| Crystal | Symmetry | Case | Method | ²⁷Al C$_{Q}$ [MHz] | Voronoi atomic spin population ρ [electrons] |
|---|---|---|---|---|---|
| alpha-Al2O3 | R-3c | interstitial O, charge +1, spin 1/2, about C1 symmetry, nucleus: Al with 6 O at 1.81 to 1.98 Å, 2.44 Å from the atom with the most spin | r2SCAN on HSE06 geometries | 3.05 | 0.002 |
| AlN | - | substitutional C impurity at the Al site (CAl), charge +2, spin 1/2, about Cs symmetry, nucleus: Al with 4 N at 1.86 to 1.88 Å, 1.88 Å from the atom with the most spin, mean of 2 alike | PBEsol on HSE06 geometries | -3.49 | 0.002 |